Formula, System, Theory, Remark, Bond dissociation energy at 0 K [eV]
dissociation of AlH2I into AlH2 and I in the gas phase, -, B2GP-PLYP-D3(BJ)//ωB97X-D3(BJ), not checked against measurements, 3.60
the gas-phase dissociation Ru(CO)3(CNMe) → Ru(CO)3 + CNMe, CNMe: methyl isocyanide, ωB97M-V//ωB97X-D3(BJ), not checked against measurements, 1.88
gas-phase dissociation AcOtBu → (CH3)3COCO + CH3, parent molecule: tert-butyl acetate, ωB97M-V//ωB97X-D3(BJ), not checked against measurements, 3.97
dissociation of RuI2(CO)3 into RuI(CO)3 and I in the gas phase, -, B2GP-PLYP-D3(BJ)//ωB97X-D3(BJ), not checked against measurements, 2.17
"gas-phase dissociation Mo(C4H6) → Mo + 1,3-C4H6", ligand: butadiene, CCSD(T)//ωB97X-D3(BJ), not checked against measurements; some of this molecule's thresholds have a large triples correction; a ground state's spin is unsure, 1.16
reaction BCl2(NH3)(g) → BCl2(g) + NH3(g), -, ωB97M-V//ωB97X-D3(BJ), not checked against measurements, 1.07
gas-phase dissociation SnH2(OMe2) → SnH2 + Me2O, -, PBE0-D3(BJ)//ωB97X-D3(BJ), not checked against measurements, 0.62
gas-phase dissociation nBuOH → CH2CH2OH + C2H5, parent molecule: 1-butanol, ωB97M-V//ωB97X-D3(BJ), not checked against measurements, 3.73
gas-phase dissociation TaMeCl2 → TaCl2 + CH3, -, PBE0-D3(BJ)//ωB97X-D3(BJ), not checked against measurements; a ground state's spin is unsure, 3.00
dissociation of BeF2 into BeF and F in the gas phase, -, r2SCAN-D4//ωB97X-D3(BJ), not checked against measurements, 6.97
dissociation of WH2Cl3 into WHCl3 and H in the gas phase, -, B2GP-PLYP-D3(BJ)//ωB97X-D3(BJ), not checked against measurements; a structure keeps a stray imaginary mode, 2.16
gas-phase dissociation nHexNH2 → CH3CH2CH2CH2CH2CHNH2 + H, parent molecule: hexylamine, CCSD(T)//ωB97X-D3(BJ), not checked against measurements, 3.92
reaction BH2(OH2)(g) → BH2(g) + H2O(g), -, ωB97M-V//ωB97X-D3(BJ), not checked against measurements; the neutral has a lower form, 0.58
the gas-phase dissociation HfH(iPr)3 → HfH(iPr)2 + iPr, -, ωB97M-V//ωB97X-D3(BJ), not checked against measurements, 3.25
the gas-phase dissociation ScCl2I → ScClI + Cl, -, B2GP-PLYP-D3(BJ)//ωB97X-D3(BJ), not checked against measurements, 5.22
dissociation of TiCl2Br into TiCl2 and Br in the gas phase, -, PBE0-D3(BJ)//ωB97X-D3(BJ), not checked against measurements, 3.81
dissociation of SiHClBr2 into SiClBr2 and H in the gas phase, -, CCSD(T)//ωB97X-D3(BJ), not checked against measurements, 3.82
the gas-phase dissociation SiF3(NMe2) → SiF2(NMe2) + F, -, CCSD(T)//ωB97X-D3(BJ), not checked against measurements, 7.04
gas-phase dissociation Si(vinyl)Cl → SiCl + C2H3, -, CCSD(T)//ωB97X-D3(BJ), not checked against measurements, 3.58
the gas-phase dissociation AlH2(NEtMe) → AlH2 + NEtMe, -, r2SCAN-D4//ωB97X-D3(BJ), not checked against measurements, 3.73
gas-phase dissociation CNMe → CN + CH3, parent molecule: methyl isocyanide, ωB97M-V//ωB97X-D3(BJ), "not checked against measurements; unsure, as CCSD(T) disagrees", 4.56
gas-phase dissociation Ge(CH2tBu)Cl3 → GeCl3 + CH2tBu, -, ωB97M-V//ωB97X-D3(BJ), not checked against measurements, 3.29
dissociation of SiCl2BrI into SiClBrI and Cl in the gas phase, -, B2GP-PLYP-D3(BJ)//ωB97X-D3(BJ), not checked against measurements, 4.40
gas-phase dissociation TiF4(PMe3) → TiF4 + PMe3, -, r2SCAN-D4//ωB97X-D3(BJ), not checked against measurements, 0.70
gas-phase dissociation GeCl3(dmp) → GeCl3 + dmp, dmp: 3-dimethylaminopropyl, r2SCAN-D4//ωB97X-D3(BJ), not checked against measurements, 3.07
dissociation of GaHF2 into GaHF and F in the gas phase, -, CCSD(T)//ωB97X-D3(BJ), not checked against measurements, 5.54
gas-phase dissociation Si(OH)(OMe)3 → Si(OH)(OMe)2 + OCH3, -, ωB97M-V//ωB97X-D3(BJ), not checked against measurements, 5.34
gas-phase dissociation Hguan → (CH3)2CHNHC(N(CH3)2)NC(CH3)2 + H, "parent molecule: N,N'-diisopropyl-N'',N''-dimethylguanidine", B2GP-PLYP-D3(BJ)//ωB97X-D3(BJ), not checked against measurements, 3.74
the gas-phase dissociation GaCl2(PH3) → GaCl(PH3) + Cl, -, PBE0-D3(BJ)//ωB97X-D3(BJ), not checked against measurements, 2.43
gas-phase dissociation AlCp → Al + Cp, -, CCSD(T)//ωB97X-D3(BJ), not checked against measurements, 4.01
gas-phase dissociation Ni(dmamp)2 → Ni(dmamp) + dmamp, dmamp: 1-dimethylamino-2-methyl-2-propoxo, ωB97M-V//ωB97X-D3(BJ), not checked against measurements; the double hybrid and the other functionals disagree, 4.55
gas-phase dissociation Sc(MeCp) → Sc + MeCp, -, r2SCAN-D4//ωB97X-D3(BJ), not checked against measurements, 3.84